clean (100) facet of the cubic polymorph of TaN (distorted structure), surface Ta atom (bonded to 5 N, and to P of the adsorbate; 0.6 Å below the adsorbate-free surface's top heavy atom) beside intact adsorbed PH3, coverage 0.65 × 10¹⁴ cm⁻² | RPBE ΔSCF on r²SCAN+rVV10 geometries (remark: its lab check passed, but had no case like this; the thin slab distorts; the surface is metastable, as it has a lower form; the slab is probably too thin, so it may be 0.4 eV off) | ΔE_B(Ta 4f7/2) relative to the substrate line -0.25 eV